Computed values

Formula & Symmetry & Functional & Elastic stiffness constant C$_{46}$ [GPa] \\
\hline
Ru2O5 & C2/c & DFT-r2SCAN & -22.9 \\